Calculated properties

A (001) slab of Co₂C [Pnnm, no. 58] (t_film = 4.2 Å) was studied in RPBE, where its electronic DOS in a window of about ±0.2 eV centered on the Fermi energy equals 1.692 states/eV per atom.